Calculated properties

- Mg2NiCu (space group P4/mmm): DFT (r2SCAN) Drude plasma energy ħΩ_p 6.04 eV, √⟨v_F²⟩ 7.50 ×10⁵ m/s, resistivity–mean free path product (ρλ) 10.7 ×10⁻¹⁶ Ω m², lowest Drude plasma frequency 5.99 eV, ωp,max 6.16 eV, figure of merit ρλ along the optimal transport axis 10.6 ×10⁻¹⁶ Ω m²
- YAu2In2 (space group Pmmn): DFT (r2SCAN) mean Bader effective charge QB of Y 1.77 e, mean Bader effective charge QB of Au -1.24 e, mean Bader effective charge QB of In 0.36 e
- Ca2YMn3O9 (space group Pnma): r²SCAN+U magnetization 0.73 T, DOS spin polarization at EF 100 %
- RbScAs2O7 (space group P21/c): DFT (r2SCAN) m*_DOS (electrons) 0.60 m₀, conduction-band effective DOS at room temperature 1.2e+19 cm⁻³, energy separation to the next conduction band 0.49 eV, mh* 5.8 m₀, hole density-of-states effective mass 5.8 m₀, 300 K effective density of valence-band states NV 3.5e+20 cm⁻³
- PdAlTe2 (space group R3m): r²SCAN+rVV10 formation enthalpy -0.45 eV per atom
- La2Ni4GeAs3 (space group P-4m2): DFT (r2SCAN) PDOS(EF) of lanthanum 5d orbitals per eV per atom of La 0.42, PDOS(EF) of lanthanum 4f orbitals per eV per atom of La 0.096, PDOS(EF) of nickel 3d orbitals per eV per atom of Ni 0.65, PDOS(EF) of germanium 4s orbitals per eV per atom of Ge 0.083, PDOS(EF) of germanium 4p orbitals per eV per atom of Ge 0.28, PDOS(EF) of arsenic 4s orbitals per eV per atom of As 0.036
- CaNi2SiP (space group I4mm): DFT (r2SCAN) color coordinate L* 65, CIELAB a* (+ red, − green) 11, CIE b* -5, chroma C* 12
- AgSbCl6 (space group P42/m): r²SCAN+rVV10 formation enthalpy -0.89 eV per atom
- C27H26O5S (space group P1): r²SCAN+rVV10 formation enthalpy -0.15 eV per atom
- YHfNi2As2 (space group P63/mmc): DFT (r2SCAN) PDOS(EF) of yttrium 4d orbitals per eV per atom of Y 0.33, PDOS(EF) of hafnium 5d orbitals per eV per atom of Hf 0.58, PDOS(EF) of nickel 3d orbitals per eV per atom of Ni 0.44, PDOS(EF) of arsenic 4s orbitals per eV per atom of As 0.005, PDOS(EF) of arsenic 4p orbitals per eV per atom of As 0.17
- La3FeCu (space group C2/m): DFT (r2SCAN) formation enthalpy 0.04 eV per atom
- NaNp2F9 (space group Pnma): DFT (r2SCAN) electron effective mass me* along the c direction 11 m₀, effective electron mass in the a direction 18 m₀, me*[010] 22 m₀
- Ag3Al5 (space group C2/m): DFT (r2SCAN) color coordinate L* 90, CIELAB a* (+ red, − green) 1, CIE b* 0.00, chroma C* 1
- BaNiHfS3 (space group Cmcm): DFT (r2SCAN) barium electric field gradient (Vzz) -6.74 ×10²¹ V/m², asymmetry parameter of the electric field gradient at Ba 0.92, absolute value of eQV_zz/h at the barium nucleus 38.5 MHz, highest-frequency Ba NQR line 21.8 MHz, nickel electric field gradient (Vzz) -1.91 ×10²¹ V/m², asymmetry parameter of the electric field gradient at Ni 0.66
- Zr8Sb (space group I4/mmm): DFT (r2SCAN) occupation n_4d per Zr atom 3.1, DOS-weighted average of E − EF over occupied Zr 4d states -1.43 eV, occupation n_5s per Sb atom 1.5, DOS-weighted average of E − EF over occupied Sb 5s states -10.45 eV, occupation n_5p per Sb atom 3.7, DOS-weighted average of E − EF over occupied Sb 5p states -3.92 eV
- MgGa7 (space group Fm-3m): DFT (r2SCAN) real part of the dielectric function at 633 nm -53, imaginary part of the dielectric constant at a wavelength of 633 nm 17